First-principles data

## Pd2B [Pnnm], dilute Sc solute
r2SCAN results
ΔH$_{sol}$(Sc on Pd site): -0.82 eV
heat of solution of scandium on the palladium sublattice at the solubility limit: 1.72 eV
change in supercell volume on replacing one palladium atom with scandium: 6.0 Å^3
binding energy between a vacancy and substitutional scandium on the palladium site: 0.81 eV